Within r2SCAN (on a learned potential's structures, which DFT didn't relax again where its forces were small, with any size correction from that potential's own relaxations), NaTlO2 (R-3m) is found to have a migration barrier for vacancy-mediated Na diffusion of 0.86 eV.
Within r2SCAN (on a learned potential's structures, which DFT didn't relax again where its forces were small, with any size correction from that potential's own relaxations), Na3NO4 (R3c, rhombohedral) (ion: Na, by: vacancy, directions: 1) is found to have a migration barrier for vacancy-mediated Na diffusion of 0.00 eV.